DFT results

r2SCAN+rVV10 run on NaTlTe in P4/nmm, tetragonal, (101) facet finished: ionization energy = 3.94 eV
r2SCAN+U run on NaTl2MoF6 in Fm-3m, cubic, (110) facet finished: ionization energy = 5.65 eV
r2SCAN+rVV10 run on Li2SiS3 in Cmc21, orthorhombic, (100) facet finished: ionization energy = 6.09 eV
r2SCAN+rVV10 run on AgMgGaSe3 in Cm, monoclinic, (010) facet finished: ionization energy = 5.86 eV
r²SCAN run on MnVO4 in Imma, orthorhombic, (001) facet finished: ionization energy = 7.02 eV
r2SCAN+rVV10 run on PbHfS3 in Pnma, (001) surface finished: ionization energy = 5.84 eV
r²SCAN run on CuIn3Sb2Te2 in P-4m2, (001) surface finished: ionization energy = 5.41 eV
r²SCAN run on InGeO3 in C2/m, monoclinic, (20-1) facet finished: ionization energy = 5.65 eV